First-principles data

SrRu2SiP(1 0 0) surface (space group I4mm), 4.1-Å-thick slab by HSE06 → WF 3.92 eV
Sc5RuAu4 intermetallic (space group P4/mmm), (1 0 1) slab, 12.9-Å-thick slab by HSE06 (remark: doubtful) → density of states within about 0.2 eV of the Fermi energy 0.550 states/eV per atom
AuAg4In (space group C2/m), (100) surface, 4.3 Å film by PBEsol → surface energy 1.10 J m-2
In2Ga2AsSb3 (space group P3m1), substitutional Te on the As site (Te_As), on 1 of 4 sublattice sites by HSE06 (remark: doubtful) → total magnetic moment per cell 0.000 μB, highest spin magnetic moment among all atomic sites 0.000 μB
La2Rh4Ge3Si (space group P-4m2), neutral La vacancy (V_La), 30-atom cell, μi = μi(pure element) by HSE06 (remark: doubtful: it includes the strain energy of another functional's geometry) → E_form 4.83 eV
YPtAg intermetallic (space group Cmcm), (0 1 0) slab, 14.3-Å-thick slab by PBEsol → WF 2.67 eV
Ti8In intermetallic (space group I4/mmm), (1 0 0) slab, 4.4-Å-thick slab by r2SCAN+D3(BJ)-ATM (remark: doubtful: it includes the strain energy of another functional's geometry) → surface energy 2.41 J m-2
Ca6Sn2O (calcium tin oxide) (space group Fm-3m) by PBEsol → cell volume per atom 25.7 Å^3/atom
mercury monoxide (HgO) (space group C2/c) by HSE06+D3(BJ) → computed band gap Eg 2.29 eV [experimental value: HgO (Pnma): band gap = 2.2 eV]
rubidium hyperoxide (RbO2) (space group C2/c), (0 1 0) slab, 9.0-Å-thick slab by r2SCAN → density of states within about 0.2 eV of the Fermi energy 1.701 states/eV per atom
Mo2GaC (space group R3m) by HSE12 → density of states within about 0.2 eV of the Fermi energy 0.311 states/eV per atom, Fermi velocity averaged over the Fermi surface 6.658 10⁵ m/s
AgBiOSe (space group P4/nmm), neutral Ag interstitial, 32-atom cell, from the pure elements by PET-OMat-S (machine-learned potential) → E_form 1.28 eV